Calculated properties

| formula | symmetry | functional | remark | result |
|---|---|---|---|---|
| Ta3Ru | Fm-3m, #225 | PET-MAD-S 1.6 (machine-learned potential) | - | relative energy vs. the P4/mmm polymorph 47.98 meV atom⁻¹ |
| Sc3SiO | P4/mbm | r2SCAN+rVV10 | - | cell volume per atom 15.9 Å^3/atom |
| Ag2NaTa3O9 | P-3m1, #164 | optB86b-vdW | doubtful: it includes the strain energy of another functional's geometry | enthalpy of formation -2.38 eV per atom |
| ordered Sn0.5Ge0.5S0.5Te0.25Se0.25 | Pm, #6 | rVV10 | - | hole effective mass (harmonic mean over directions) 0.589 m0; G_Hill 13.85 GPa; E_VRH 35.53 GPa; highest phonon frequency at q = 0 for the cell used in the calculation 245.8 1/cm; ΔE_mix vs. Pmn21 SnGeSSe and Pmn21 SnGeSTe 4.309 meV atom⁻¹; Hill-averaged Poisson ratio 0.283 |